Simulation summary

Calculations on a H interstitial next to substitutional Ga on the Si site in alpha-quartz silicon(IV) oxide (charge 0, C1 symmetry, atom: the defect's H, with 1 O as neighbours) with r2SCAN yield an on-site force constant (stiffest axis, with all other atoms held) of 43.4 eV/Å², an on-site force constant (middle axis, with all other atoms held) of 4.62 eV/Å², an on-site force constant (softest axis, with all other atoms held) of 1.02 eV/Å² and a harmonic zero-point energy with H less that with D of 89 meV.
With r2SCAN, we obtain for Mg on Al's site next to interstitial H in α-Al2O3 (R-3c) (charge 0, C1 symmetry, atom: the defect's H, with 1 O and 1 Mg as neighbours) an on-site force constant (stiffest axis, with all other atoms held) of 33.2 eV/Å², an on-site force constant (middle axis, with all other atoms held) of 6.64 eV/Å², an on-site force constant (softest axis, with all other atoms held) of 3.50 eV/Å² and a harmonic zero-point energy with H less that with D of 94 meV.
With r2SCAN, we obtain for a substitutional S impurity next to a substitutional B impurity in diamond cubic elemental silicon (charge +1, C3v symmetry, atom: the defect's B, with 3 Si as neighbours) an on-site force constant (stiffest axis, with all other atoms held) of 15.8 eV/Å², an on-site force constant (middle axis, with all other atoms held) of 15.7 eV/Å² and an on-site force constant (softest axis, with all other atoms held) of 4.45 eV/Å².
With r2SCAN, we obtain for a Si monovacancy next to substitutional F on the C site in 4H-carborundum (4H polytype, charge -3, C1 symmetry, atom: the defect's F, with 1 Si as neighbours) an on-site force constant (stiffest axis, with all other atoms held) of 27.7 eV/Å², an on-site force constant (middle axis, with all other atoms held) of 6.22 eV/Å² and an on-site force constant (softest axis, with all other atoms held) of 3.76 eV/Å².